Calculated properties

| Formula | System | Method | Remark | Result |
|---|---|---|---|---|
| Si(100)-(2×1), with one Cl on each dimer atom | etch step (*Si)2(*SiCl)SnCl → the surface without it + SnCl2(g) (SnCl2 leaving, with its neighbour's Cl; Sn in place of the reacting Si atom), 1.18 nm² cell | r2SCAN+rVV10 | for the first to leave a perfect terrace; other bonds change too | zero-point energy correction to ΔE_rxn, products separated -0.11 eV |
| clean (0001)-oriented β-Si3N4 surface | etch step SF4(g) → 3 F (each on 1 Si) + SF (on 1 N), with the surface's Si-N parted, and Si-N and Si-N formed (SF4 breaking its S-F bond), computational cell spanning 1.50 nm² in the surface plane | r2SCAN+rVV10 | the surface is metastable, as it has a lower form | zero-point energy difference, product minus isolated reactants 0.05 eV |
| amorphous Y2O3 | reaction Y-O + HCl → Y-Cl + H-O of one molecule with one Y-O bond, at one 2.16 Å bond picked as typical, with the attacked Y bonded to 5 O, and the leaving O to 4 Y at angles of 103°, 116° and 137° to the bond | r2SCAN+rVV10 | a learned potential made the glass; other bonds change too; the molecule falls apart with no barrier; the attacked bond doesn't fully break; includes a lasting rearrangement of the glass | zero-point vibrational energy correction to the reaction energy (isolated molecule and bare glass as reactants) 0.17 eV |
| SiO2(101) surface in the α-cristobalite phase with a silanol number of 4.9 OH/nm² (single silanols) | etch step (*NH)Si(CH3)3 + HCl(g) → *NH2 + SiCl(CH3)3(g) (HCl breaking the last Si-N back bond), computational cell spanning 1.63 nm² in the surface plane | r2SCAN+rVV10 | - | ZPE contribution to the overall reaction energy (reactants and products both separated) 0.12 eV |